Calculations on the vacancy-tin pair (V_In–Sn_In) in monoclinic InGaZnO4 [P2/m] (Ga and Zn ordered in rows, charge -1, spin 1/2, on the In site with 6 O at a mean 2.19 Å and the In site with 6 O at a mean 2.19 Å, about C1 symmetry, nucleus: Sn with 6 O at 1.98 to 2.19 Å, part of the defect, 5.31 Å from the atom with the most spin) with r2SCAN on HSE06 geometries yield a spin density integrated over the atom's Voronoi cell of 0.000 electrons. With r2SCAN+rVV10, we obtain for HCl adsorbed on α-quartz SiO2(10-10) with 7.6 vicinal silanols per nm² (0.76 intact molecules per nm²) a closest H···O hydrogen-bonding contact, adsorbate Cl-H as donor of 1.63 Å and a maximum change in Cl–H bond length upon adsorption of 0.056 Å. With optB88-vdW//r2SCAN+rVV10, we obtain for a full inhibitor layer of aniline (bound by aniline → C6H6N* + ½ H2) on bare Cu(111) (1.48 nm² cell, 5.4 molecules per nm²) (remark: r2SCAN+rVV10 missed its lab check on layers' densities and losses; the full layer is unfavourable at 200 °C and 100 Pa) a mean ΔEr per molecule of -0.22 eV and a reaction energy of putting back the most weakly held molecule of 0.06 eV.